Simulation summary

At the DFT (r2SCAN) level, argon interstitial migration in Ru (No. 194) (at the highest saddle for diffusion within the (001) plane, Ar next to 7 Ru) shows a minimum Ar-Ru distance of 2.08 angstrom, a d(Ar–nearest ideal Ru site) of 1.51 angstrom and an argon hopping distance of 1.60 angstrom.